The reaction O-TaCl4* + Si2H6 → O-TaHCl3* + SiH2(SiH3)Cl (ligand swap with a co-reactant; following O-H* + TaCl5 → O-TaCl4* + HCl; the grafted Ta is bonded to one O and one OH of the surface) on hydroxylated α-cristobalite SiO2(101) with 4.9 single silanols per nm² (surface cell area 1.63 nm²) was studied in r2SCAN+rVV10, where its Ta-H distance at the transition state (a bond that the reaction forms) equals 1.86 Å, its Si-Cl distance at the transition state (a bond that the reaction forms) equals 2.38 Å, its H-Si distance at the transition state (a bond that the reaction breaks) equals 1.74 Å, its Ta-Cl distance at the transition state (a bond that the reaction breaks) equals 2.53 Å and its lower bound on the transition state's imaginary frequency equals 204 cm-1.